First-principles data

HfW2TiO8 in Immm, (001) slab, 3.4 Å film
functional: BEEF-vdW
vacuum work function: 4.94 eV

Cu2ZnGeS2Te2 in Fmm2
functional: r2SCAN
DOS within ~0.4 eV of EF: 0.116 states/eV per atom